Calculated properties

- Pt3Ni4Ge4 (space group P3m1), Fe substituting for Pt (14-fold site), 1 in 9: r²SCAN+rVV10 density of states within about 0.4 eV of the Fermi energy 0.448 states/eV per atom, electron spin polarization in an energy window around E_F 0.05 %, maximum atom-resolved spin moment 2.529 Bohr magnetons
- trigonal hafnium tantalum carbide Hf5TaC2 (space group P3m1), neutral interstitial H atom, calculated in a cell of 32 atoms: HSE density of states within about 0.4 eV of the Fermi energy 0.520 states/eV per atom
- tetragonal lanthanum vanadium iridium silicide La2VIr4Si3 (space group P-4m2), Ge-for-Si substitution (5-fold site), 1 of 9 replaced: LDA density of states within about 0.4 eV of the Fermi energy 0.702 states/eV per atom, maximum atom-resolved spin moment 0.003 Bohr magnetons
- tetragonal intermetallic LaAuZn2In (space group I-4m2): HSE density of states within about 0.4 eV of the Fermi energy 0.526 states/eV per atom
- Sr3Mg9Zn2 (space group Immm), neutral Sr vacancy (17-fold site), 42-atom cell: AM05 density of states within about 0.4 eV of the Fermi energy 0.568 states/eV per atom
- monoclinic intermetallic IrAg2Zn5 (space group C2/m), Pt-for-Ir substitution, 1 of 4 replaced: r²SCAN density of states within about 0.4 eV of the Fermi energy 0.275 states/eV per atom
- tetragonal gadolinium manganese silicide GdMnSi (space group P4/nmm), As-for-Si substitution, 1 of 8 replaced: HSE density of states within about 0.4 eV of the Fermi energy 0.448 states/eV per atom, electron spin polarization in an energy window around E_F -19.55 %, net magnetic moment of the simulation cell (spin only) 90.97 Bohr magnetons, maximum atom-resolved spin moment 7.341 Bohr magnetons
- tetragonal intermetallic Sc3Ru2Ni (space group P4/mmm), Mn-for-Ni substitution, 1 of 4 replaced: WC density of states within about 0.4 eV of the Fermi energy 0.581 states/eV per atom, electron spin polarization in an energy window around E_F -13.46 %, net magnetic moment of the simulation cell (spin only) 3.549 Bohr magnetons, maximum atom-resolved spin moment 3.532 Bohr magnetons
- cubic rhodium platinum silicide RhPtSi (space group F-43m), neutral vacant Si site, calculated in a cell of 48 atoms: revTPSS density of states within about 0.4 eV of the Fermi energy 0.428 states/eV per atom
- SrAl12 (space group I4/mmm), neutral Al vacancy (site 3 of 3), 52-atom cell: MGGAC density of states within about 0.4 eV of the Fermi energy 0.371 states/eV per atom
- tetragonal WTaGe2Si2 (space group P4/mmm), neutral Ge antisite on the W site, calculated in a cell of 24 atoms: r²SCAN+SOC density of states within about 0.4 eV of the Fermi energy 0.292 states/eV per atom
- trigonal Pt2La2SbP (space group P3m1), neutral Sb antisite on the P site, calculated in a cell of 24 atoms: GGA-PBEsol density of states within about 0.4 eV of the Fermi energy 0.382 states/eV per atom
- monoclinic palladium nickel germanide PdNi7Ge4 (space group Pm), Cu-for-Ni substitution (site 2 of 7), 1 of 14 replaced: SOGGA density of states within about 0.4 eV of the Fermi energy 0.461 states/eV per atom
- monoclinic tantalum niobium hafnium carbide Ta2Nb2HfC5 (space group C2/m): r²SCAN density of states within about 0.4 eV of the Fermi energy 0.273 states/eV per atom
- cubic scandium thallium boride Sc3TlB (space group Pm-3m), neutral Tl antisite on the Sc site, calculated in a cell of 35 atoms: r²SCAN density of states within about 0.4 eV of the Fermi energy 0.651 states/eV per atom
- tetragonal intermetallic NbRu3 (space group I4/mmm): GGA-PBEsol density of states within about 0.4 eV of the Fermi energy 1.064 states/eV per atom